When tetragonal MoSrO4 is calculated with DD-RSH-CAM, the theoretical energy gap is 7.07 eV.
We ran SCAN on cubic Ga4ZnMgO8 in F-43m, #216 and found that its theoretical energy gap is 3.48 eV. Experiment gives Zn0.5Mg0.5Ga2O4 (alloy, spinel, Fd-3m) an optical gap of 4.75 eV (single crystal, pseudo-direct, optical absorption).
We ran r²SCAN on cubic CsBH4 in F-43m, #216 and found that its lattice constant a is 7.337 Å, its crystal density is 2.485 g/cm³ and its mean NN distance is 1.543 Å. Experimentally, CsBH4 (phase not stated) has a density of 2.404 g/cm³ (cubic).
When cubic Cu3AsS4 in P-43m, #215 (uniaxial ε_[110] = +2%, ε⊥ = 0) is calculated with r²SCAN, the theoretical energy gap is 0.00 eV. In experiments on unstrained Cu3AsS4 (phase not stated), the band gap is 1.24 eV (298 K).
When cubic Rb3AsSe4 in I-43m, #217 is calculated with PBEsol (remark: without LO-TO splitting), the maximum zone-center phonon frequency (no LO-TO splitting) is 271 cm⁻¹.
When orthorhombic TiGeO4 in Cmmm, #65 (external pressure of 15 GPa) is calculated with SCAN+rVV10, the volume is 9.3 A^3/atom.
When rhombohedral TaLi7O6 in R3, #146 (uniaxial strain ε = -1.2% along [0001]) is calculated with r2SCAN+D3(BJ)-ATM, the theoretical minimum direct band gap is 5.248 eV.
When Ba2N2H in C2/c (+1% biaxial strain in the (001) plane) is calculated with PBEsol, the DOS near EF (about ±0.2 eV) is 0.409 states/eV per atom, the strain energy Es is 0.523 meV atom⁻¹ and the mean biaxial stress (tension positive) is 0.442 GPa.
When orthorhombic PbSn3Mo2 in Fmm2, #42 is calculated with r2SCAN+SOC, the ΔHf is 0.16 eV/atom.
We ran SOGGA on tetragonal InTi2YC in P4/mmm, #123 and found that its ΔHf is -0.48 eV/atom.
We ran r2SCAN+D3(BJ) on monoclinic Zr2IClBr4 in Pm, #6 and found that its volume is 32.3 A^3/atom.
When LaRhAs in I41md (-2.25% biaxial strain in the (001) plane, other dimensions held) is calculated with HSE06, the theoretical energy gap is 0.00 eV.